Relaxed structures from a DFT study of the reaction Ti(CH3)2Cp2* → Ti(CH2)(CH3)Cp2* + H* on Si-terminated C54-TiSi2(111) precovered with 5.5 I per nm²

They can include metastable forms and reference structures, such as a clean host or a free molecule. Learned potentials proposed many of the starting structures, and made any amorphous part.

A slab (I10Si64Ti32), relaxed in rev-vdW-DF2 with the first 40 atoms held:
106
Lattice="13.9682 0 0 -5.9337 13.0041 0 0 0 27.5" pbc="T T F"
Si 10.981 0.555 6
Si 1.509 2.181 6
Si 6.006 3.806 6
Si 10.502 5.432 6
Si 1.03 7.057 6
Si 5.526 8.683 6
Si -3.946 10.308 6
Si 0.551 11.934 6
Si 8.08 1.548 6.934
Si -1.392 3.174 6.934
Si 3.104 4.799 6.934
Si 7.601 6.425 6.934
Si -1.871 8.05 6.934
Si 2.625 9.676 6.934
Si 7.122 11.301 6.934
Si -2.35 12.927 6.934
Ti 13.449 0.798 7.256
Ti 3.977 2.423 7.256
Ti 8.473 4.049 7.256
Ti -0.999 5.674 7.256
Ti 3.498 7.3 7.256
Ti 7.994 8.925 7.256
Ti -1.478 10.551 7.256
Ti 3.019 12.176 7.256
Ti 6.051 0.165 8.19
Ti 10.548 1.791 8.19
Ti 1.076 3.416 8.19
Ti 5.572 5.042 8.19
Ti 10.068 6.667 8.19
Ti 0.597 8.293 8.19
Ti 5.093 9.918 8.19
Ti -4.379 11.544 8.19
Si 1.948 1.04 8.512
Si 6.445 2.666 8.512
Si 10.941 4.291 8.512
Si 1.469 5.917 8.512
Si 5.965 7.542 8.512
Si -3.506 9.168 8.512
Si 0.99 10.793 8.512
Si 5.486 12.419 8.512
Si 8.499 0.486 9.439
Si 13.002 2.107 9.428
Si 3.481 3.736 9.439
Si 8.007 5.332 9.447
Si -1.462 6.971 9.445
Si 3.023 8.626 9.438
Si -1.922 11.85 9.448
Si 7.518 10.214 9.453
Si 4.309 1.34 9.727
Si 8.839 2.937 9.738
Si -0.645 4.559 9.739
Si 3.854 6.197 9.741
Si 8.352 7.787 9.735
Si -1.126 9.445 9.7
Si 3.377 11.087 9.735
Si 7.849 12.713 9.73
Si 10.9 0.645 10.516
Si 5.949 3.913 10.498
Si 0.976 7.169 10.49
Si 5.45 8.775 10.488
Si -3.998 10.413 10.486
Si 0.51 12.025 10.492
Si 1.447 2.255 10.647
Si 10.439 5.536 10.611
Ti 6.814 1.511 11.144
Ti 11.294 3.13 11.084
Ti 1.808 4.777 11.126
Ti 6.335 6.389 11.125
Ti -3.172 8.043 11.058
Ti 1.352 9.634 11.147
Ti 5.85 11.248 11.136
Ti -3.607 12.853 11.084
Ti -1.523 10.648 11.948
Ti 13.475 0.89 12.016
Ti 3.814 2.477 11.99
Ti 8.375 4.13 11.965
Ti -1.169 5.806 12.004
Ti 3.447 7.375 12.004
Ti 8.004 8.941 11.988
Ti 2.972 12.286 11.969
Si -0.76 8.315 12.062
Si 9.216 1.812 12.228
Si -0.295 3.432 12.159
Si 8.274 11.484 12.241
Si 4.659 0.154 12.297
Si 4.208 5.011 12.274
Si 8.917 6.573 12.254
Si 3.765 9.929 12.327
Si 6.004 3.55 12.846
Si 5.64 8.575 12.845
Si -3.816 10.045 12.838
Si 0.654 11.83 12.836
Si 11.115 0.507 12.862
Si 1.119 6.969 12.869
Si 10.639 4.885 13.126
Si 1.596 2.681 13.274
I -5.775 12.774 14.629
I 4.36 1.268 14.701
I 3.854 6.361 14.747
I -0.524 6.451 14.835
I 3.45 11.22 14.769
I 7.445 4.036 14.888
I 7.391 8.604 14.887
I -2.173 10.242 14.877
I 11.011 3.804 15.454
I 1.328 3.275 15.743
